DFT results

Crystal & Symmetry & Method & MLIP-relaxed volume [Å³/atom] & MLFF formation energy at the MLFF-optimized geometry [eV/atom] & Energy relative to competing phases after MLIP-only relaxation [meV/atom] \\
\hline
Li2YAlO4 & I-42m & the learned potential PET-MAD, at its own relaxed structure and not DFT's & 10.20 & -3.018 & 66 \\